Simulation summary

Task: estimate the DFT-HSE06 result for the (100) facet of tetragonal Fe<sub>4</sub>Ni<sub>5</sub> [I4/mmm] (slab thickness = 3.8 Å).
Answer: computed energy band gap 0.00 eV

Task: estimate the PBEsol+DMFT result for the (110) facet of tetragonal TiMnRh<sub>2</sub> [P4/mmm] (slab thickness = 4.3 Å).
Answer: computed energy band gap 0.00 eV

Q: What does DFT-HSE06 give for the (010) facet of orthorhombic CoPt<sub>5</sub> [Cmmm] (slab thickness = 11.6 Å)?
A: The computed energy band gap is 0.00 eV.

Q: What does HISS+SOC give for a two-dimensional crystal of orthorhombic ordered W<sub>0.5</sub>Mo<sub>0.5</sub>S<sub>1.5</sub>Se<sub>0.5</sub> [Pmc2<sub>1</sub>] (1-layer slab)?
A: The computed energy band gap is 2.12 eV.

Task: estimate the HISS result for CdSn5Se6 [C2/m].
Answer: computed energy band gap 0.46 eV

Q: What does DFT-HSE06 give for tetragonal Hf<sub>4</sub>InSn [P4/mcc]?
A: The computed energy band gap is 0.00 eV.

Q: What does DFT-r2SCAN give for the (001) facet of tetragonal IrPd<sub>8</sub> [I4/mmm] (slab thickness = 5.8 Å)?
A: The computed energy band gap is 0.00 eV.

Task: estimate the HISS result for the (100) facet of monoclinic Rh<sub>3</sub>Pt<sub>7</sub> [C2/m] (slab thickness = 20.6 Å).
Answer: computed energy band gap 0.00 eV

Task: estimate the HSE12 result for the (110) facet of tetragonal Ti<sub>2</sub>Fe [I4/mmm] (slab thickness = 10.4 Å).
Answer: computed energy band gap 0.00 eV

Task: estimate the HISS result for triclinic CoNi<sub>3</sub>Pt<sub>4</sub> [P1].
Answer: computed energy band gap 0.00 eV

Task: estimate the HSE03 result for tetragonal KCaAs [P4/nmm].
Answer: computed energy band gap 1.85 eV

Q: What does DFT-HSE06 give for hexagonal Ca<sub>2</sub>Pd<sub>6</sub>Ge<sub>3</sub> [P-62m]?
A: The computed energy band gap is 0.00 eV.